First-principles data

We ran GGA-PBEsol on the (100) surface of Ca2Pd2Ge in Fdd2 (9.9 Å film) and found that its surface energy γ is 1.23 J m-2. We ran PET-OMAD-S (machine-learned potential) on B substituting for Al (B_Al) (next to 4 Ag and 8 Al) in tetragonal Ag3Al4 in I4/mmm (1 in 20) and found that its substitution energy is 1.87 eV. When the (0001) surface of Ti3Al in P63/mmc (4.6 Å film) is calculated with EAM (force field), the surface energy γ is 1.25 J m-2. We ran GGA-PBE on a (010)-oriented monoclinic PtNiGe2 surface in P21/m (3.6 Å film) and found that its average DOS within approximately ±0.2 eV of the Fermi level is 0.500 states/eV per atom. When orthorhombic SnWO5 in Pmma is calculated with r2SCAN+rVV10, the average DOS within approximately ±0.4 eV of the Fermi level is 0.156 states/eV per atom. When Sb substituting for Mg (Sb_Mg) in spinel MgRh2O4 in Fd-3m (1 in 4) is calculated with GGA-PBE (remark: doubtful: it includes the strain energy of another functional's geometry), the substitution energy is 5.09 eV. We ran r2SCAN+rVV10 on orthorhombic AlBN2 in Pmc21 (remark: doubtful: it includes the strain energy of another functional's geometry) and found that its alloy formation enthalpy from the P63mc parent compounds AlN and BN is 254.7 meV per atom. When monoclinic Bi3SbS6 in Cm is calculated with r2SCAN+D3(BJ) (remark: doubtful: the cell and its end members may not have kept one structure), the alloy formation enthalpy from the C2/m parent compounds Sb2S3 and Bi2S3 is 8.476 meV per atom. When rhombohedral ordered GeS1.5Se0.5 in R-3m is calculated with r²SCAN, the C44 is 30.37 GPa, the νH is 0.248, the longitudinal wave velocity of the polycrystalline aggregate is 4.883 km/s, the transverse elastic wave velocity in the polycrystal is 2.827 km/s and the Debye temperature derived from elastic moduli is 341.4 K. When monoclinic ordered Al0.25In0.5Ga0.25P0.75As0.25 in Cm is calculated with GGA-PBE, the theoretical band gap is 0.71 eV. We ran r²SCAN on Na substituting for Ag (Na_Ag) in silver subfluoride (Ag2F) in P-3m1 (12.5% Na) (remark: doubtful: the k-mesh, or the interpolation on it, may be too coarse) and found that its average DOS within approximately ±0.4 eV of the Fermi level is 0.104 states/eV per atom. We ran SevenNet-l3i5+D3(BJ) (machine-learned potential) on a neutral F interstitial in cubic SrF2 in Fm-3m (24-atom cell, F-rich) and found that its E_form is 0.61 eV.